Task: estimate the RS-DDH result for In5AlP5As (P3m1).
Answer: calculated VBM–CBM gap 1.1 eV

Q: What does PBEsol give for CsReCl6 (R-3m)?
A: The calculated VBM–CBM gap is 0.0 eV.

Q: What does BEEF-vdW give for intermetallic Fe6IrPtAl8 (I4/mmm)?
A: The calculated VBM–CBM gap is 0.0 eV.

Q: What does OFR2 give for intermetallic CrPt3 (P6_3/mmc) (moments aligned in the same direction)?
A: The calculated VBM–CBM gap is 0.0 eV.

Q: What does LDA give for intermetallic Mg2Sc2Mn (I4/mmm)?
A: The calculated VBM–CBM gap is 0.0 eV.

Task: estimate the HSE06 result for PbAs2O2F8 (P-1).
Answer: calculated VBM–CBM gap 5.0 eV

Task: estimate the r2SCAN+rVV10 result for Mn2SbN (P-6m2) (remark: not the ground state).
Answer: calculated VBM–CBM gap 0.0 eV

Task: estimate the PBEsol result for intermetallic Ru7Cu (Fm-3m).
Answer: calculated VBM–CBM gap 0.0 eV

Q: What does r2SCAN give for Hf4Ni3 (P6/mmm)?
A: The calculated VBM–CBM gap is 0.0 eV.

Task: estimate the HSE06+D3 result for Sb2STe2 (P2/m).
Answer: calculated VBM–CBM gap 0.5 eV

Task: estimate the r2SCAN+SOC result for Cd3S2Se (R3m).
Answer: calculated VBM–CBM gap 1.1 eV

Task: estimate the HSE06 result for intermetallic Ta2IrAl5 (C2/m) (+3.6% strain applied along the [010] axis).
Answer: calculated VBM–CBM gap 0.0 eV